DFT results

At the PW6B95-D3(BJ)//ωB97X-D3(BJ) level, the gas-phase silylation Ir(CH2CHCHCH2)Cp + SiH4 → Ir(CH2CHCHCH2)(SiH3) + CpH (remark: not checked against measurements) shows a relative enthalpy ΔH of the singlet TS in step 2 of 2 at 298 K (separated reactants as zero) of 111.0 kJ mol⁻¹.

At the PBE0-D3(BJ)//ωB97X-D3(BJ) level, gas-phase silyl group transfer between RhCl(CO)₂ and SiH₂Cl₂ producing Rh(SiHCl₂)(CO)₂ and HCl (remark: not checked against measurements; a lower saddle may exist) shows a relative enthalpy ΔH of the singlet TS in step 2 of 2 at 298 K (separated reactants as zero) of -8.2 kJ mol⁻¹.

At the r2SCAN-D4//ωB97X-D3(BJ) level, CuCl + N₂O → CuOCl + N₂ (O transfer, gas phase) (remark: the same calculation in ωB97M-V missed its lab check on activation energies) shows a relative enthalpy of the triplet transition state for step 1 of 2 at 298 K (separated reactants = 0) of 102.8 kJ mol⁻¹.

At the PBE0-D3(BJ)//ωB97X-D3(BJ) (ωB97X-V for some structures) level, the gas-phase addition RuO4 + BH3 → RuH(O)3(BH2O) (remark: not checked against measurements; DFT didn't confirm the whole path; spin-contaminated; a lower saddle may exist) shows a relative enthalpy ΔH of the singlet TS in step 2 of 2 at 298 K (separated reactants as zero) of -39.8 kJ mol⁻¹.

At the PW6B95-D3(BJ)//ωB97X-D3(BJ) level, the gas-phase ligand exchange TaF5 + BCl3 → TaClF4 + BCl2F (remark: not checked against measurements) shows a relative enthalpy ΔH of the singlet TS in step 2 of 2 at 298 K (separated reactants as zero) of -27.9 kJ mol⁻¹.

At the PW6B95-D3(BJ)//ωB97X-D3(BJ) level, gas-phase SiH₂Cl₂ activation by PtCl₂(CO) through oxidative addition to yield Pt(SiH₂Cl)Cl₃(CO) (remark: the same calculation in ωB97M-V missed its lab check on activation energies; part of the path wasn't followed, so the barrier may be higher) shows an activation enthalpy ΔH‡ at 298 K relative to separated reactants (singlet pathway) of -24.2 kJ mol⁻¹.

According to PW6B95-D3(BJ)//ωB97X-D3(BJ), the gas-phase ligand exchange Ni(CH2CHCH2)Cp + Al(CH3)3 → Ni(CH2CHCH2)(CH3) + Al(CH3)2Cp (remark: not checked against measurements) has a relative enthalpy ΔH of the singlet TS in step 1 of 2 at 298 K (separated reactants as zero) of 32.4 kJ mol⁻¹.

According to PW6B95-D3(BJ)//ωB97X-D3(BJ), the gas-phase reaction Hf(CH3O)3Cp + Si(NH2)4 → Hf(CH3O)2(NH2)Cp + Si(NH2)3(OCH3) (second reactant: a molecular model of an amino group; surface modeled: silicon nitride) (remark: not checked against measurements; another of the model's groups binds in the highest saddle, which may lie too low) has a relative enthalpy ΔH of the singlet TS in step 2 of 2 at 298 K (separated reactants as zero) of -20.1 kJ mol⁻¹.

At the r2SCAN-D4//ωB97X-D3(BJ) level, the gas-phase reaction Ni(allyl)Cp + AlH₃ → NiHCp + AlH₂(CH₂CHCH₂) (remark: not checked against measurements; spin-contaminated) shows a relative enthalpy ΔH of the singlet TS in step 1 of 2 at 298 K (separated reactants as zero) of -8.9 kJ mol⁻¹.

At the ωB97M-V//ωB97X-D3(BJ) level, gas-phase SiH₄ activation by IrCl₃ through oxidative addition to yield IrH(SiH₃)Cl₃ (remark: this method missed its lab check on activation energies; spin-contaminated; a lower saddle may exist; strong spin-orbit coupling is left out) shows a relative enthalpy ΔH of the singlet TS in step 1 of 2 at 298 K (separated reactants as zero) of 26.0 kJ mol⁻¹.

According to r2SCAN-D4//ωB97X-D3(BJ), gas-phase ligand exchange between MoF₆ and AlH(CH₃)₂ to form MoHF₅ and Al(CH₃)₂F (remark: not checked against measurements) has a relative enthalpy ΔH of the singlet TS in step 2 of 2 at 298 K (separated reactants as zero) of -104.8 kJ mol⁻¹.

At the PW6B95-D3(BJ)//ωB97X-D3(BJ) level, WO₃ + CO → WO₂ + CO₂ (O transfer, gas phase) (remark: the same calculation in ωB97M-V missed its lab check on activation energies; DFT didn't confirm the whole path) shows a relative enthalpy ΔH of the singlet TS in step 1 of 2 at 298 K (separated reactants as zero) of -72.0 kJ mol⁻¹.